{"compound": "gas-phase ion-pair formation e⁻ + GeMe2(NMe2) → GeMe2⁺ + NMe2⁻ + e⁻", "method": "PBE0-D3(BJ)//ωB97X-D3(BJ)", "remark": "not checked against measurements", "thermodynamic threshold (T = 0 K) [eV]": 9.37}
{"compound": "Heusler Pd2ZrAl", "space_group": "Fm-3m", "method": "HSE06", "remark": "not checked against measurements; the lattice has imaginary phonons at 295 K in one or more functionals", "specific Sharvin conductance, (001) plane [×10¹⁵ S/m²]": 0.590, "specific Sharvin conductance, (110) plane [×10¹⁵ S/m²]": 0.653, "specific Sharvin conductance, (111) plane [×10¹⁵ S/m²]": 0.698, "mean ballistic G/A, averaged over all planes [×10¹⁵ S/m²]": 0.654}
{"compound": "single Sb atom on freestanding 1H-TaS2 monolayer with an S divacancy formed by removing the top and bottom S atoms of one column", "system": "where it lands, in a periodic sheet of 46 atoms", "method": "rev-vdW-DF2", "work function on the side with the atom [eV]": 5.88}
{"compound": "HfF4(100) surface", "system": "top Hf atom (originally bonded to 6 F) carrying 4 hfac (the surface has 4 F fewer), 1.52 nm² cell", "method": "r2SCAN+rVV10", "remark": "a state may be metastable; crowded by its periodic images", "Bader charge of the Hf atom [e]": 2.81, "total Bader charge on the ligands [e]": -2.78, "outward displacement of the Hf atom [Å]": 4.38, "number of unbroken bonds between the Hf atom and the surface": 0.0}
{"compound": "clean (111) surface of iridium", "system": "surface Ir atom (bonded to 9 Ir, and to N of the adsorbate; 0.1 Å above the adsorbate-free surface's top heavy atom; one of 2 alike) beside intact adsorbed SiMe2(NMe2)2, coverage 0.98 per nm²", "method": "r2SCAN on r2SCAN+rVV10 geometries", "initial-state Bader charge of Ir (no core hole) [e]": 0.07, "final-state Bader charge of Ir, including the core-hole charge [e]": -0.09}
{"compound": "C2 adsorbed on the Ru(0001) surface precovered with 11.8 × 10^14 F atoms/cm²", "system": "1.02 nm² cell", "method": "RPBE//rev-vdW-DF2", "remark": "the same calculation in rev-vdW-DF2 missed its lab check on clean surfaces; the layer rearranges into a higher form than its reference, and a lower one may exist", "ΔEf [CH4(g)/H2(g) reference] [eV]": 6.17, "change in adsorption energy relative to the clean surface (positive = weaker binding) [eV]": 2.57}
{"compound": "hexagonal CSi", "space_group": "P6_3mc", "system": "slip by 1/3[2-1-10] on the (0001) plane, 4H polytype, in the shuffle set, under 2% compressive biaxial strain in the plane", "method": "PBEsol on r2SCAN geometries", "remark": "not checked against measurements", "unstable SFE with both in-plane and out-of-plane relaxation [mJ/m²]": 3518}
{"compound": "a-HfO2 slab with 6.7 surface OH per nm²", "system": "H2O adsorbed on a full inhibitor layer of butanethiol (bound by BuSH + OH* → C4H9S* + H2O; 3.3 per nm²), 1.19 nm² cell, gas at 10 Pa", "method": "transition-state theory on ωB97M-V//r2SCAN+rVV10", "remark": "r2SCAN+rVV10 missed its lab check on layers' densities and losses; one patch of a glass that a learned potential made", "log10 of the equilibrium site occupancy (fraction of sites) by the intact molecule at 250 °C, neglecting reactions": -5.9}
{"compound": "wurtzite Al0.75Sc0.25N with In on 4.17% of the cation sites", "system": "stress-free, one quasi-random Al34Sc12In2N48 cell", "method": "r2SCAN+rVV10", "c-axis longitudinal speed of sound under open-circuit conditions [km/s]": 9.10}
{"compound": "second transition state in the aqueous cleavage of the Si-O bond of Si(OSi(OH)3)2(OH)-OSi(OH)3 (a cluster model of SiO2) by HF", "system": "3 further explicit waters, etchant at 1 mol/L, associative path; at this point: Si-O breaks and H transfer", "method": "ωB97M-V/SMD//B3LYP-D4", "Si-O Wiberg bond order (bond to the leaving group)": 0.38, "IAO net charge q(Si) of the central atom [e]": 1.93, "IAO partial charge of the leaving oxygen atom [e]": -0.93}
{"compound": "W in place of one Ru atom 0.2 Å below the Ru/Si-terminated CsCl-type RuSi(110) surface", "method": "r2SCAN+rVV10 on rescaled rev-vdW-DF2 geometries", "remark": "the same calculation in rev-vdW-DF2 missed its lab check on pure metals", "substitution energy E_sub (W on the Ru site, elemental solid reference states) [eV]": 1.84, "impurity segregation energy, E(this site) − E(same site type 4.2 Å deep) [eV]": -0.18}
{"compound": "gas-phase dissociation MoCp2(NH2)2 → MoCp(NH2)2 + Cp", "method": "PBE0-D3(BJ)//ωB97X-D3(BJ)", "remark": "not checked against measurements; a ground state's spin is unsure", "bond dissociation energy (BDE) at 0 K [eV]": 2.25}
{"compound": "the 180° domain wall on (21-30) in wurtzite Al0.667Sc0.333N", "system": "an IDB* with a kink every 2½ cells, whose step moves those kinks, one random arrangement of 216 sites", "method": "r2SCAN+rVV10", "average aluminum bond length within a domain [Å]": 1.912, "average scandium bond length within a domain [Å]": 2.073, "average aluminum bond length at the domain wall [Å]": 1.913, "average scandium bond length at the domain wall [Å]": 2.075}
{"compound": "amorphous In-Ga-Zn oxide (In:Ga:Zn = 3:1:1)", "system": "Zn atom (bonded to 4 O at 1.96 to 2.04 Å), defect-free, quenched sample 4", "method": "HSE06 on r2SCAN geometries", "remark": "such values missed their lab check; a learned potential made the glass", "C_Q (e²qQ/h) of ⁶⁷Zn [MHz]": 21.0}
{"compound": "gaseous TiCl(OEt)", "system": "name: chloro(ethoxo)titanium", "method": "ωB97M-V//ωB97X-D3(BJ)", "remark": "not checked against measurements", "vertical ionisation energy (VIE) [eV]": 7.34, "adiabatic ionization energy (AIE) [eV]": 7.05, "vertical electron affinity [eV]": 0.90, "adiabatic EA [eV]": 0.96, "vertical detachment energy (VDE) of the anion [eV]": 0.98}
{"compound": "gas-phase ion-pair process e⁻ + HfF2(OH) → HfF2⁺ + OH⁻ + e⁻", "method": "PBE0-D3(BJ)//ωB97X-D3(BJ)", "remark": "not checked against measurements", "thermodynamic threshold (T = 0 K) [eV]": 11.54}
{"compound": "amorphous InZnO_x (In/Zn = 1/3)", "system": "O atom (bonded to 1 In and 3 Zn; 2.96 Å from the defect) at an O vacancy holding one H (charge -1; as H on metal; the missing O was bonded to 1 In and 3 Zn; nearest metals Zn at 1.5 Å, Zn at 2.0 Å, Zn at 2.1 Å, In at 2.1 Å and In at 3.5 Å)", "method": "r²SCAN", "remark": "not checked against measurements; a learned potential made the glass; it may ionize in a larger cell; metals trap two of the electrons, and in HSE06 such forms are almost never as stable as charge +1; without the cell's charged background, about 0.2 eV higher per unit of positive charge; with the core hole its sign may differ", "O 1s binding energy shift without final-state effects, relative to the O average in the defect-free film [eV]": -0.28, "initial-state O 1s core-level binding energy shift relative to the same atom in the defect-free structure [eV]": -0.18}
{"compound": "elementary step acac* + H2O* -> Hacac* + OH* on the Mo(111) surface", "system": "Hacac: acetylacetone (enol), acac: acetylacetonate", "method": "optB88-vdW//rev-vdW-DF2", "remark": "the same calculation in rev-vdW-DF2 missed its lab check", "activation energy relative to the separately adsorbed reactants [eV]": 0.10}
{"compound": "In-Ga-Zn oxide (amorphous, 1:3:2 metal atomic ratio)", "system": "Ga atom (neighbours O at 1.82, 1.86, 1.89 and 2.00 Å; nearest metal Ga at 2.84 Å; 1.82 Å from the defect) at an O vacancy (charge +1; the missing O was bonded to 2 Ga and 1 Zn; nearest metals Ga at 1.7 Å, Ga at 1.8 Å, Zn at 2.0 Å, Ga at 2.7 Å and Zn at 3.4 Å)", "method": "r²SCAN", "remark": "a learned potential made the glass; this form is never the stable one in HSE06", "integrated s spin density within the atom's PAW sphere [electrons]": 0.004, "spin-up minus spin-down p occupancy of the atom's PAW sphere [electrons]": 0.010, "spin-up minus spin-down d occupation in the atom's PAW sphere [electrons]": 0.007}
{"compound": "surface reaction RhCl(PF3)2(ads) + Al(CH3)2(ads) → Al(CH3)2Cl(ads) + Rh(PF3)2(ads) on Rh(211)", "method": "harmonic transition-state theory on rev-vdW-DF2", "remark": "this method missed its lab check on barriers; a bond is so stretched that an adsorbate may be little more than its pieces; the barrier may be far too high, as the path may not begin at the reactant's lowest pose; only an estimate, as no saddle converged", "log10 of the forward reaction rate per site in s⁻¹ at unit coverages and 200 °C": 3.4, "log10 of the forward reaction rate per site in s⁻¹ at unit coverages and 300 °C": 5.0, "log10 of the forward reaction rate per site in s⁻¹ at unit coverages and 400 °C": 6.2}
{"compound": "CH2C(O)CHCO on Co(0001)", "method": "rev-vdW-DF2", "minimum adsorbate–surface C–Co distance [Å]": 1.99, "minimum adsorbate–surface O–Co distance [Å]": 1.97, "longest C-H bond length in the adsorbate [Å]": 1.11, "largest C-C bond length inside the adsorbate [Å]": 1.46, "longest C-O bond length in the adsorbate [Å]": 1.36}
{"compound": "the bcc Mo(110) / 2 atomic planes of hcp Ti(0001) / bcc Mo(110) junction", "system": "listed from the bottom up, matched at 15:14:15 surface cells, strained by up to 0.9%, close-packed rows parallel", "method": "r²SCAN", "remark": "an idealized interface; a layer is distorted or partly rebuilt", "interplanar spacing across the interface between Ti and the upper Mo [Å]": 2.24, "separation of the closest Ti–Mo atom pair across the boundary between the Ti and the upper Mo [Å]": 2.63}
{"compound": "Si", "system": "Mg_Si center", "method": "HSE06", "remark": "this charge state isn't settled", "nearest-neighbour Mg–Si distance, charge state +1 [Å]": 2.51, "off-center distance of the Mg dopant, charge state +1 [Å]": 0.09, "nearest-neighbour Mg–Si distance, charge state 0 [Å]": 2.48, "off-center distance of the Mg dopant, charge state 0 [Å]": 0.12, "nearest-neighbour Mg–Si distance, charge state -1 [Å]": 2.47, "off-center distance of the Mg dopant, charge state -1 [Å]": 0.12}
{"compound": "reaction cyclo[CCHCHCHCH]* → CHCHCHCHC* on Si-terminated C54-TiSi2(111)", "method": "optB88-vdW//rev-vdW-DF2", "remark": "the same calculation in rev-vdW-DF2 missed its lab check; the surface itself rearranges", "ETS − EIS, with the adsorbed reactant as initial state [eV]": 1.45}